First-principles data

Within PBE0, the $\mathrm{I_{S}}$ defect (next to 3 Pt) in PtSnS$_4$ (P-3m1) (1-in-16 replacement) is found to have a calculated widest DOS gap near the Fermi level E$_F$ of 1.225 eV, a calculated HOMO-LUMO gap of 0.715 eV, a net spin magnetisation per cell of 0.976 μ_B and a maximum site-projected spin moment of 0.163 μ_B.